DFT results

amorphous InGaZnO4 of low density (5.24 g/cm³), O atom (neighbours Ga at 1.87 Å (which has 4 O), Ga at 1.90 Å (4 O), In at 2.23 Å (6 O)), defect-free, quenched sample 1, 1 eV broadening, energy scale calibrated to ZnO's measured peak; r2SCAN with half a core hole (remark: such values missed their lab check; a learned potential made the glass); onset of the O K-edge absorption (where the cross-section reaches 0.25 Mb) 532.52 eV; centroid of the O K-edge absorption (over 528 to 548 eV) 538.60 eV; peak energy of the O K-edge absorption (1st of 3 peaks) 535.5 eV; peak energy of the O K-edge absorption (2nd of 3 peaks) 540.7 eV; peak energy of the O K-edge absorption (3rd of 3 peaks) 545.0 eV
Al(N(CH3)3) adsorbed on Al-terminated RuAl(100); r2SCAN+rVV10//rev-vdW-DF2 (remark: the same calculation in rev-vdW-DF2 missed its lab check); formation energy (against Al(s), CH4(g), NH3(g) and H2(g)) 3.45 eV
breakup of the free negative ion FeOBr₂⁻ into FeBr₂⁻ and O fragments; ωB97M-V//ωB97X-D3(BJ) (remark: not checked against measurements; unsure, as CCSD(T) disagrees); dissociation energy at 0 K 3.93 eV
β-Si3N4(0001) with 6.0 NH2 and 6.0 NH per nm², C atom (bonded to 3 F and C; C-F 1.34 to 1.35 Å, C-C 1.53 Å) of intact adsorbed hexafluoroacetylacetone (enol), coverage 0.67 per nm²; HSE06 ΔSCF on r2SCAN+rVV10 geometries (remark: its lab check passed, but had no case like this; at best metastable, as a reacted form is lower; less sure, as electrons probably drifted into a level that the hole pulls down); core-level C 1s binding energy (from the vacuum level of the adsorbate-free surface, calibrated to one measured line) 295.84 eV